Simulation summary

Task: estimate the PBE result for Ni2SeS in P-6m2 (+2% uniaxial strain along [1-100]).
Answer: unit cell dimension a 3.612 Å, c-axis lattice parameter 5.222 Å, crystal density 6.534 g/cm3, avg. NN distance rNN 2.414 Å, shortest S nearest-neighbour distance 2.397 Å and first-shell S bond distance (max.) 2.465 Å